First-principles data

At the PET-OMat-S (machine-learned potential) level, tetragonal Au1 Mg6 Zn1 (No. 139) shows a bulk modulus of 43 GPa. At the MACE-MPA-0 (machine-learned potential) level, hexagonal Ca1 O6 Si1 Te1 (No. 188) shows a bulk modulus of 115 GPa. According to PET-MAD-S 1.6 (machine-learned potential), cubic Al1 La1 Y1 Zn1 (No. 216) has a bulk modulus of 55 GPa. According to rVV10, NbWTe4 (P2/m) has a bulk modulus of 37 GPa. At the LDA level, Pb2GeSn (R-3m) shows a bulk modulus of 42 GPa. At the PET-OMat-S (machine-learned potential) level, Hf2NbSb (P4/mmm) shows a bulk modulus of 125 GPa. According to PET-MAD-S 1.6+D3(BJ) (machine-learned potential), trigonal Al3 F4 Ga1 S4 (No. 156) has a bulk modulus of 38 GPa. At the HSE06 level, tetragonal Ge2 Ti2 V1 Zr1 (No. 115) shows a bulk modulus of 138 GPa.